{"compound": "LuHCl2", "space_group": "P63/mmc", "method": "r2SCAN+rVV10", "conduction-band effective mass [m_e]": 1.10}
{"compound": "Hf₃ZrC₂Se₂", "space_group": "P3m1", "method": "r2SCAN", "compression modulus [GPa]": 166}